Computed values

Task: estimate the DFT (PBEsol) result for rhombohedral As₇B₃Ga₄ (R3m, No. 160) (+2% biaxial strain in the (0001) plane).
Answer: volume per atom 19 Å³ per atom

Task: estimate the DFT (PBEsol) result for tetragonal V₂Pt₃Zn intermetallic (P4/mmm, No. 123).
Answer: volume per atom 14 Å³ per atom

Task: estimate the MACE-MPA-0 (machine-learned potential) result for monoclinic Ca₂In₄LaSi₄Y (C2/m, No. 12).
Answer: arithmetic mean of the Voigt and Reuss shear moduli 28.66 GPa, E_VRH 71.92 GPa, ν (Hill average) 0.255, speed of sound (longitudinal, polycrystalline) 4.233 km s⁻¹, polycrystalline shear wave velocity 2.429 km s⁻¹ and Debye characteristic temperature from elastic data 274.5 K

Task: estimate the DFT (PBEsol) result for tetragonal GeIr₂LaSi (I4mm, No. 107).
Answer: average DOS within approximately ±0.2 eV of the Fermi level 0.386 states/eV per atom, arithmetic mean of the Voigt and Reuss shear moduli 98.81 GPa, E_VRH 244.6 GPa, C11 292.2 GPa, C12 125.1 GPa and C13 92.75 GPa

Q: What does MACE-MPA-0 (machine-learned potential) give for trigonal molybdenum ruthenium iridium oxide MoRuIrO₆ (P-3m1, No. 164)?
A: The volume per atom is 10 Å³ per atom.

Q: What does DFT (LDA) give for tetragonal titanium digermanide (I4/mmm, No. 139)?
A: The average DOS within approximately ±0.2 eV of the Fermi level is 0.895 states/eV per atom and the mean Fermi velocity ⟨v_F⟩ is 4.316 10⁵ m/s.

Task: estimate the hybrid DFT (HSE06) result for Zn2Cd3Hg3Se2Te6 (P1).
Answer: theoretical lowest direct bandgap 0.843 eV

Q: What does BEEF-vdW give for cubic VReFe₄ intermetallic (F-43m, No. 216) (remark: doubtful)?
A: The volume per atom is 12 Å³ per atom.

Q: What does PET-OMat-S (machine-learned potential) give for Mg2AsN3 (Cmce)?
A: The lowest optical phonon frequency at Γ (imaginary shown as negative) is -189.2 cm⁻¹.

Q: What does DFT (r2SCAN) give for monoclinic Ge₈Mg₃O₂₀Sr (Pm, No. 6)?
A: The theoretical density is 5.261 g/cm3, the mean nearest-neighbour distance is 1.887 Å, the lattice parameter along the a axis is 7.348 Å, the lattice parameter b is 5.672 Å, the unit cell dimension c is 8.040 Å and the conventional unit cell angle β is 90.20 deg.

Task: estimate the PET-MAD-S 1.6 (machine-learned potential) result for tetragonal ordered Al₀.₈Ga₀.₂P (I-4, No. 82) (on the lattice of Al4GaAs5).
Answer: C44 53.24 GPa, ν (Hill average) 0.172, speed of sound (longitudinal, polycrystalline) 6.739 km s⁻¹, polycrystalline shear wave velocity 4.239 km s⁻¹ and Debye characteristic temperature from elastic data 489.2 K

Q: What does DFT (PBEsol) give for PbCdSe2 (P3m1)?
A: The lowest optical phonon frequency at Γ (imaginary shown as negative) is 13.91 cm⁻¹.

Task: estimate the hybrid DFT (HSE06) result for MgC4O4 (I41/amd).
Answer: E_form -1.0 eV atom⁻¹

Task: estimate the AM05 result for VPd3 (Pm-3m) (-0.5% biaxial strain in the (001) plane) (remark: doubtful).
Answer: mean Fermi velocity ⟨v_F⟩ 2.108 10⁵ m/s

Task: estimate the PET-OMat-S+D3(BJ) (machine-learned potential) result for trigonal Cd₄Mg₄S₇Se (P3m1, No. 156).
Answer: incompressibility 57 GPa

Task: estimate the r2SCAN+D3(BJ) result for C3H12GaN (R3m) (at 8 GPa) (remark: doubtful).
Answer: m_e* 1.54 mₑ